First-principles data

formula	system	theory	remark	total net Bader charge summed over the adsorbate atoms [e]	ΔΦ (after minus before adsorption) [eV]	maximum harmonic vibrational wavenumber of the adsorbate [cm^-1]
HCOO* on Rh(111) at an acac precoverage of 1.9 nm⁻²	1.57 nm² cell, acac: acetylacetonate	rev-vdW-DF2	-	-0.55	-0.06	2922
Ir(C2H4)2(acac) on Ir(111) with 6.2 CH3 nm⁻² preadsorbed	1.61 nm² cell, acac: acetylacetonate	rev-vdW-DF2	-	0.09	-0.28	3107
adsorbed SiH4 on Mo(321) with preadsorbed (CH3)3CN at 3.0 per nm²	A = 1.67 nm²	rev-vdW-DF2	the layer rearranges into a higher form than its reference, and a lower one may exist; an adsorbed state may be short-lived; it may split as it lands; the layer has a lower arrangement that the search missed; the search may have missed a lower arrangement of the layer	-0.73	0.07	2102
SiCl4(ads) on (Ni,Si)-terminated NiSi(111) with CH2CHCH2(ads) already present at 1.7 nm⁻²	A = 1.16 nm²	rev-vdW-DF2	-	-0.05	-0.02	588